Computed values

HfTaW2Si2 in Fmm2, neutral Ta-on-W antisite, 36-atom cell
functional: HSE06
electronic density of states near the Fermi level (within about 0.4 eV): 0.507 states/eV per atom

MnPt3Ni8 in P2/m, monoclinic
functional: HSE06
electronic density of states near the Fermi level (within about 0.4 eV): 0.316 states/eV per atom
spin polarization near the Fermi level: -40.76 %
maximum site-projected spin moment: 4.101 Bohr magnetons

Yb4Ni8Sn3Pb in P4/mmm, tetragonal
functional: HSE06
remark: doubtful
electronic density of states near the Fermi level (within about 0.4 eV): 0.489 states/eV per atom

Ti3SnN in Cmcm, orthorhombic, Fe at the Ti position (15-fold site), 1 in 18
functional: HSE06
remark: doubtful: the cells may be in different spin or electronic states, so their differences needn't come from the stated change
electronic density of states near the Fermi level (within about 0.4 eV): 0.358 states/eV per atom